First-principles data

compound & case & theory & remark & result \\
\hline
W2N (fcc metal with ordered N in half of its octahedral holes)(001) / bcc Mo(110) junction & lower crystal first, 3:8 ratio of surface cells, max. strain 2%, 8° between close-packed directions of adjacent crystals & r²SCAN + Landauer transport & this method missed its lab check on sharp joins of pure metals; an idealized interface; may not be converged; a lower structure may exist & RA 3.15 fΩ m²; average electron backscattering probability at the interface for incidence from the lower W$_{2}$N 68.1 %; average reflection probability R for electrons incident from the upper Mo side 79.8 %; area-normalised Landauer conductance, G/A 0.2351 ×10¹⁵ S/m² \\
bcc tungsten (110) junction containing 15.8 oxygen atoms per square nanometre at the interface & stack order bottom → top, close-packed rows ∥ & r²SCAN + Landauer transport & this method missed its lab check on sharp joins of pure metals; an idealized interface & RA 5.19 fΩ m²; mean probability of electron backscattering at the interface 80.6 %; area-normalised Landauer conductance, G/A 0.1552 ×10¹⁵ S/m² \\
Σ5 (11 7 0)/(13 1 0)[001] asymmetric tilt grain boundary in bcc Mo & - & PBEsol + Landauer transport & the same calculation in r2SCAN missed its lab check & RA 0.843 fΩ m²; mean electron reflection probability for incidence from the (11 7 0) grain 50.6 %; mean electron reflection probability for incidence from the (13 1 0) grain 52.2 %; area-normalised Landauer conductance, G/A 0.6095 ×10¹⁵ S/m² \\
Σ3 (11-1)/(-1-15)[1-10] asymmetric tilt grain boundary in rock-salt TiC & - & PBEsol + Landauer transport & the same calculation in r2SCAN missed its lab check on pure metals' clean boundaries & RA 26.4 fΩ m²; mean electron reflection probability for incidence from the (11$\bar{1}$) grain 89.7 %; mean electron reflection probability for incidence from the ($\bar{1}$$\bar{1}$5) grain 89.1 %; area-normalised Landauer conductance, G/A 0.03393 ×10¹⁵ S/m² \\
asymmetric 48.2° grain boundary (5 -7 1)/(-1 -1 1) (Σ15) in L12 Ni3Si & - & LAK + Landauer transport & the same calculation in r2SCAN missed its lab check on pure metals' clean boundaries; a form of nearly equal energy has another resistance & RA 8.86 fΩ m²; mean electron reflection probability for incidence from the (5 $\bar{7}$ 1) grain 75.5 %; mean electron reflection probability for incidence from the ($\bar{1}$ $\bar{1}$ 1) grain 75.7 %; area-normalised Landauer conductance, G/A 0.08530 ×10¹⁵ S/m² \\
asymmetric 77° grain boundary (3 -1 0)/(1 1 0) in δ-Ni2Si & - & PBEsol + Landauer transport & the same calculation in r2SCAN missed its lab check on pure metals' clean boundaries; may depend on the cell's size; may not be converged & RA 1.45 fΩ m²; mean electron reflection probability for incidence from the (3 $\bar{1}$ 0) grain 48.3 %; mean electron reflection probability for incidence from the (1 1 0) grain 50.6 %; area-normalised Landauer conductance, G/A 0.3407 ×10¹⁵ S/m² \\
Σ99 (557)[1-10] symmetric tilt grain boundary in fcc Ir & - & LAK + Landauer transport & the same calculation in r2SCAN missed its lab check; a lower structure may exist & RA 0.596 fΩ m²; mean probability of electron backscattering at the interface 52.9 %; area-normalised Landauer conductance, G/A 0.8885 ×10¹⁵ S/m² \\
Σ31 (651)[-111] symmetric tilt grain boundary in CsCl-type RuAl & - & r²SCAN + Landauer transport & this method missed its lab check on pure metals' clean boundaries & RA 0.585 fΩ m²; mean probability of electron backscattering at the interface 44.4 %; area-normalised Landauer conductance, G/A 0.7592 ×10¹⁵ S/m² \\
the Σ51 (551)[1-10] symmetric tilt grain boundary in fluorite CoSi2 & - & LAK + Landauer transport & the same calculation in r2SCAN missed its lab check on pure metals' clean boundaries; may include another fault beside the boundary; a lower structure may exist; may depend on the cell's size & RA 2.22 fΩ m²; mean probability of electron backscattering at the interface 64.0 %; area-normalised Landauer conductance, G/A 0.2877 ×10¹⁵ S/m² \\
Σ13(431)[$\bar{1}$11] symmetric tilt GB in fcc Rh & - & LAK + Landauer transport & the same calculation in r2SCAN missed its lab check & RA 0.418 fΩ m²; mean probability of electron backscattering at the interface 49.4 %; area-normalised Landauer conductance, G/A 1.181 ×10¹⁵ S/m² \\
(109)[010] symmetric tilt grain boundary in C11b WSi$_{2}$ & - & r²SCAN + Landauer transport & this method missed its lab check on pure metals' clean boundaries; sensitive to the cell, as the crystal has few channels; may not be converged & RA 6.40 fΩ m²; mean probability of electron backscattering at the interface 48.4 %; area-normalised Landauer conductance, G/A 0.07559 ×10¹⁵ S/m² \\
($\bar{7}$ $\bar{3}$ 2)/($\bar{3}$ $\bar{1}$ 6) asymmetric boundary (misorientation angle 56°) in CuAl$_{2}$ (θ) & - & r²SCAN + Landauer transport & this method missed its lab check on pure metals' clean boundaries & RA 0.884 fΩ m²; mean electron reflection probability for incidence from the ($\bar{7}$ $\bar{3}$ 2) grain 43.7 %; mean electron reflection probability for incidence from the ($\bar{3}$ $\bar{1}$ 6) grain 49.0 %; area-normalised Landauer conductance, G/A 0.5243 ×10¹⁵ S/m² \\
fcc Rh(111) / 4 atomic planes of CsCl-type NiAl(110) / fcc Rh(111) junction & listed from the bottom up, matched at 13:7:13 surface cells, strained by up to 1%, close-packed rows parallel, the two leads twinned & PBEsol + Landauer transport & the same calculation in r2SCAN missed its lab check on sharp joins of pure metals; an idealized interface & RA 1.10 fΩ m²; mean probability of electron backscattering at the interface 70.7 %; area-normalised Landauer conductance, G/A 0.6437 ×10¹⁵ S/m² \\
symmetric tilt grain boundary in hcp Zr with tilt axis [1$\bar{1}$00] and grain boundary plane (11$\bar{2}$3) & - & LAK + Landauer transport & the same calculation in r2SCAN missed its lab check; a lower structure may exist & RA 4.71 fΩ m²; mean probability of electron backscattering at the interface 70.8 %; area-normalised Landauer conductance, G/A 0.1504 ×10¹⁵ S/m² \\
the Σ11 (332)[1-10] symmetric tilt grain boundary in rock-salt ZrN & - & r²SCAN + Landauer transport & this method missed its lab check on pure metals' clean boundaries; a lower structure may exist; may not be converged & RA 1.47 fΩ m²; mean probability of electron backscattering at the interface 63.0 %; area-normalised Landauer conductance, G/A 0.4290 ×10¹⁵ S/m² \\
Σ3 (111) twin boundary in B20 CoSi & - & r²SCAN + Landauer transport & this method missed its lab check on pure metals' clean boundaries; sensitive to the cell, as the crystal has few channels; may not be converged & RA 97.4 fΩ m²; mean probability of electron backscattering at the interface 86.8 %; area-normalised Landauer conductance, G/A 0.008913 ×10¹⁵ S/m² \\